- GaCu$_2$BaS$_4$ (I$\bar{4}$2m), (100) face, 15.8 Å thick film: PBEsol (remark: doubtful: the cell's symmetry or starting geometry may have kept it from a lower structure) work function Φ 5.25 eV
- NaGaAs (C2/m), (001) surface, 14.2 Å film: rVV10 ionization potential 3.20 eV
- PbLa$_2$I$_2$ (R$\bar{3}$m), sheet, 1L: rVV10 EA 4.17 eV
- Pb$_7$SnCu$_4$ (P$\bar{4}$3m): PBEsol+D3 (remark: doubtful: it includes the strain energy of another functional's geometry) energy of mixing ΔE$_{mix}$ (reference states: CuSn$_2$ and CuPb$_2$, both in space group Fm$\bar{3}$m) 3.761 meV per atom
- AlGd$_3$O$_6$ (Cmc2$_1$): PBEsol largest local magnetic moment (spin contribution) 6.858 Bohr magnetons
- RbBrF$_6$ (R$\bar{3}$m), (11$\bar{2}$0) face, 7.8 Å thick film: PBEsol surface energy σ 0.05 J/m^2
- Ba2ScPd4Sb3 (C222): PBEsol DOS near E$_F$ (about ±0.4 eV) 0.560 states/eV per atom
- La3CuO6 (P2/m), (110) surface, 12.6 Å film: EV93 ionization potential 4.59 eV
- Hf5In3 (P63/mcm), Ta substituting for Hf (8-fold site), 1 in 20: r²SCAN DOS near E$_F$ (about ±0.4 eV) 0.734 states/eV per atom
- Al$_3$As$_2$Sb (P6$_3$mc), substitutional Sn on the As site ($\mathrm{Sn_{As}}$) (site 1 of 2), 1-in-16 replacement: DSH (remark: doubtful: the k-mesh, or the interpolation on it, may be too coarse) net magnetic moment of the simulation cell (spin only) 0.000 Bohr magnetons, largest local magnetic moment (spin contribution) 0.000 Bohr magnetons
- MnTe$_2$ (P$\bar{3}$m1), sheet, 1L: HSE06 work function Φ 4.98 eV
- Zn$_5$Ni$_4$Ir (P4/mmm), (110) face, 6.2 Å thick film: PBEsol work function Φ 4.94 eV
- Rh5SiGe2 (Pmc21): r²SCAN DOS near E$_F$ (about ±0.4 eV) 0.486 states/eV per atom, energy of mixing ΔE$_{mix}$ (reference states: Rh$_5$Si$_3$ and Rh$_5$Ge$_3$, both in space group Pbam) 11.79 meV per atom
- CaO$_2$ (Pna2$_1$), (100) face, 14.0 Å thick film: PBEsol calculated minimum vertical band gap 2.746 eV
- LaCoPoO6 (P312): PBEsol conduction-band effective mass 1.34 m_0
- Ba2SrB2O6 (C2/m), neutral Li interstitial, 33-atom cell: TM net magnetic moment of the simulation cell (spin only) 0.926 Bohr magnetons, largest local magnetic moment (spin contribution) 0.044 Bohr magnetons
- Sn$_2$HfS$_2$Se$_4$, neutral S-site vacancy ($\mathrm{V_{S}}$) in a sheet, 27-atom host supercell, chemical potentials taken from the elemental phases: r²SCAN energy of formation 1.36 eV
- Al3BAs3P (Cm): GFN1-xTB (tight binding) polycrystalline longitudinal sound velocity 5.913 km/s, transverse wave speed c$_T$ in a polycrystalline solid 3.172 km/s, Debye temperature Θ$_D$ from the average sound velocity 394.4 K
- AgK$_2$Sb (Cmcm), substitutional Se on the Sb site ($\mathrm{Se_{Sb}}$), with 8.33% selenium: HSE06 calculated widest band gap in the vicinity of the Fermi level 1.628 eV, calculated ε(lowest unoccupied) − ε(highest occupied) 0.000 eV
- Al$_2$NiSr (R$\bar{3}$m), (11$\bar{2}$0) face, 6.3 Å thick film: PBEsol work function Φ 3.63 eV
- Ge$_7$C (Pmm2), substitutional Al on the Ge site ($\mathrm{Al_{Ge}}$) (site 1 of 5), 1-in-56 replacement: LDA (remark: doubtful: it includes the strain energy of another functional's geometry) substitution energy 0.17 eV
- BeZn4Se3Te2 (Imm2), (100) surface, 8.1 Å film: HSE06 ionization potential 5.84 eV
- TaVN (P3m1), Mo substituting for Ta, 1 in 9: PBEsol substitution energy 0.89 eV
- AlInYN$_3$ (P2$_1$), substitutional Ti on the Y site ($\mathrm{Ti_{Y}}$), 1-in-6 replacement: HSE06 calculated widest band gap in the vicinity of the Fermi level 2.938 eV, calculated ε(lowest unoccupied) − ε(highest occupied) 0.000 eV